An ultrathin sheet of TiGeTe4 (#36) (N = 2 layers) was studied in r²SCAN+D3(BJ), where its average nearest-neighbor distance ⟨dNN⟩ equals 2.690 angstrom, its thickness between the outermost atoms equals 15.15 angstrom and its average spacing between adjacent layers equals 8.017 angstrom.